First-principles data

compound & space group & theory & average electron effective mass [m_0] \\
\hline
TlGd(SeO$_{4}$)$_{2}$ & #164 & DFT-r2SCAN & 1.20 \\
Bi$_{2}$Se$_{2}$Cl$_{7}$ & #85 & r2SCAN+rVV10 & 16.00 \\
RuBr3Cl & Cmcm & r2SCAN+rVV10 & 5.00 \\
TlNpNbO$_{6}$ & #163 & DFT-r2SCAN & 8.10 \\
Ra$_{2}$CdNpO$_{6}$ & #225 & DFT-r2SCAN & 31.00 \\
RbCa2IO6 & Pnnm & DFT-r2SCAN & 0.68 \\
Rb$_{2}$SnTeS$_{2}$ & #12 & r2SCAN+rVV10 & 0.65 \\
Li$_{2}$In$_{2}$Se$_{3}$S & #5 & r2SCAN+rVV10 & 0.28 \\
CoSnO$_{3}$ & #148 & r2SCAN+U & 0.29 \\
In$_{4}$SeS$_{5}$ & #59 & r2SCAN+rVV10 & 0.15 \\
CsRbSiTe$_{2}$S & #12 & r2SCAN+rVV10 & 1.10 \\
TlSb(SO4)2 & P-3 & DFT-r2SCAN & 1.90 \\
Eu2GeI6 & P-31m & r2SCAN+rVV10 & 0.99 \\
Lu6Si4O17 & P2/c & DFT-r2SCAN & 0.50 \\
Tb$_{6}$NiBr$_{10}$ & #2 & r2SCAN+rVV10 & 0.75 \\
ScSeI & #59 & r2SCAN+rVV10 & 1.60 \\
Mn2GeSe4 & I-42m & r2SCAN+rVV10 & 0.95 \\
RbKNbCl$_{6}$ & #163 & r2SCAN+rVV10 & 13.00 \\
K$_{3}$GdAs$_{2}$S$_{8}$ & #15 & r2SCAN+rVV10 & 1.10 \\
K$_{2}$NaAlBi$_{2}$ & #72 & r2SCAN+rVV10 & 0.12 \\
Rb$_{2}$SeBr$_{4}$ & #139 & r2SCAN+rVV10 & 0.68 \\
FePtPaO$_{6}$ & #163 & r2SCAN+U & 3.30 \\
Y$_{6}$CrO$_{12}$ & #148 & DFT-r2SCAN & 7.80 \\
RbSnAs & #156 & r2SCAN+rVV10 & 0.13 \\
Sr$_{2}$GaOsO$_{6}$ & #225 & DFT-r2SCAN & 1.40 \\
BiZrCl2 & P-1 & r2SCAN+rVV10 & 0.72 \\
Al(NO$_{3}$)$_{3}$·6H$_{2}$O & #15 & r2SCAN+rVV10 & 11.00 \\
C7H5FO2 & P21/c & r2SCAN+rVV10 & 3.80 \\
DyI$_{2}$Cl & #12 & r2SCAN+rVV10 & 1.40 \\
behoite (Be(OH)$_{2}$) & - & DFT-r2SCAN & 0.54 \\
ilmenite ZnSnO$_{3}$ & - & DFT-r2SCAN & 0.23 \\
BaCaZnP$_{2}$ & #36 & r2SCAN+rVV10 & 0.51 \\